Simulation summary

- In4S4SeTe [Imm2, #44], +3% shear strain between [010] and [001]: DFT (LDA) energy relative to the unstrained cell 1.132 meV/atom, shear stress 0.416 GPa
- 4H-silicon carbide, +0.5% biaxial strain in the (10-10) plane: DFT (r2SCAN) energy relative to the unstrained cell 0.890 meV/atom, mean in-plane stress, positive in tension 2.843 GPa
- Ruddlesden-Popper Ba2SnO4 [I4/mmm], +0.8% biaxial strain in the (001) plane: PET-OMat-S (machine-learned potential) energy relative to the unstrained cell 1.124 meV/atom, mean in-plane stress, positive in tension 1.305 GPa
- Mg2CdZnSe4 [Cm], +0.8% biaxial strain in the (001) plane: DFT (r2SCAN) energy relative to the unstrained cell 0.732 meV/atom, mean in-plane stress, positive in tension 0.559 GPa
- Cu2HgSnS4 [I-42m], +1% uniaxial strain along [110]: r²SCAN+SOC energy relative to the unstrained cell 0.492 meV/atom, uniaxial stress, positive in tension 0.742 GPa
- Ca3Zn2Ga [P4/mmm], -1% biaxial strain in the (100) plane: PET-OMAD-S (machine-learned potential) energy relative to the unstrained cell 0.770 meV/atom, mean in-plane stress, positive in tension -0.526 GPa
- FeGa12Ru3 [Amm2, #38], +3.6% biaxial strain in the (001) plane: PET-MAD-S 1.6 (machine-learned potential) energy relative to the unstrained cell 26.70 meV/atom, mean in-plane stress, positive in tension 6.660 GPa
- Al2BP3 [I-4m2, #119], +4.5% shear strain between [110] and [001]: DFT (r2SCAN) energy relative to the unstrained cell 8.602 meV/atom, shear stress 3.522 GPa